Calculated properties

MnCoAl2 in I4/mmm by r2SCAN => 450 nm reflectance 52 %, 550 nm reflectance 52 %, 633 nm reflectance 56 %, 650 nm reflectance 56 %
Rb$_2$SnF$_6$ in P$\bar{3}$m1 by r2SCAN => ⟨V$_{Bader}$⟩(Rb) 24.5 Å³, ⟨V$_{Bader}$⟩(Sn) 9.2 Å³, ⟨V$_{Bader}$⟩(F) 15.5 Å³
CaY$_2$AlN in P4/mmm by r2SCAN => CIELAB lightness 75, CIE 1976 a* coordinate -3, b* 0.00, C* 3
CrFe$_2$Rh$_2$ in C2/c by r2SCAN => saturation magnetic polarisation J$_s$ 0.66 T, spin polarization ratio at the Fermi level -31 %
CaPdGa$_4$ in Pmma by r2SCAN => 450 nm reflectance 68 %, 550 nm reflectance 68 %, 633 nm reflectance 67 %, 650 nm reflectance 67 %
BaCaTi2N4 in P4mm by r²SCAN with spin–orbit coupling => VB spin splitting 0.00 meV, spin splitting of the conduction band 0.00 meV
NbCoRu in C2/m by r2SCAN => Nb 4d partial density of states at the Fermi level per eV per Nb atom 0.49, Co 3d partial density of states at the Fermi level per eV per Co atom 0.65, Ru 4d partial density of states at the Fermi level per eV per Ru atom 0.63
Ba2MgZn4In3 in P-4m2 by r2SCAN => Mg quadrupolar coupling constant C$_Q$ (absolute value) 0.333 MHz, highest nuclear quadrupole resonance frequency of magnesium 0.100 MHz